Computed values

| Crystal | Symmetry | Case | Functional | Remark | ⁶⁹Ga isotropic hyperfine coupling [MHz] | Ga-69 dipolar hyperfine constant A$_{dip}$ (A∥ = A$_{iso}$ + 2A_dip) [MHz] |
|---|---|---|---|---|---|---|
| wurtzite GaN | P63mc | O on N's site next to a vacancy of Ga, charge -1, spin 1/2, about C1 symmetry, nucleus: Ga with 4 N at 1.92 to 1.95 Å, 1.93 Å from the atom with the most spin | r2SCAN on HSE06 geometries | the isotropic part lacks core polarization; in a test radical the isotropic part was over 25% off the all-electron value | -97.2 | 3.21 |